Calculated properties

Crystal	Symmetry	System	Theory	Remark	Result
tetragonal FKNb4O5	P4/mmm	r2SCAN structure	PBEsol	-	product of bulk resistivity and electron mean free path for current along a, with constant mean free path 22.7 ×10⁻¹⁶ Ω m²; ρ₀λ product along c (constant mean free path approximation) 115 ×10⁻¹⁶ Ω m²; constant-mean-free-path ρλ (harmonic mean over the three principal axes) 30.9 ×10⁻¹⁶ Ω m²
Ta replacing Cu at the (101)[010] STGB in θ-CuAl2	-	one solute atom per 0.92 nm²	r2SCAN	not checked against measurements; a lower structure of the clean boundary exists; the solute relaxes over 1 Å off that site	segregation energy at the most stable site, relative to a substitutional site in bulk CuAl2 (negative = favorable segregation) -0.72 eV